Computed values

Q: What does hybrid DFT (HSE06) give for LaFeSe₃ (lanthanum iron selenide) (Pnma) (FM state)?
A: The computed bandgap energy is 0.00 eV.

Q: What does RS-DDH give for oxammite (C₂H₁₀N₂O₅)?
A: The computed bandgap energy is 7.53 eV.

Q: What does HSE03 give for Ti2Co2Pd2GaAl (P-4m2)?
A: The computed bandgap energy is 0.00 eV.

Task: estimate the DFT (LDA) result for KScSSe (R3m).
Answer: computed bandgap energy 1.22 eV

Task: estimate the hybrid DFT (HSE06) result for intermetallic Ti₆NiAl (Pm3̄).
Answer: computed bandgap energy 0.00 eV

Q: What does DFT (r2SCAN) give for Ni3HgAlGa (Pmmm) (+1% biaxial strain in the (001) plane, other dimensions held)?
A: The computed bandgap energy is 0.00 eV.

Task: estimate the HSE06+D3 result for Ge₂H₆Cl₅SeTa (Cmc2₁).
Answer: computed bandgap energy 3.56 eV

Task: estimate the GAM result for C₈H₈BrNO₂ (P2₁).
Answer: computed bandgap energy 2.37 eV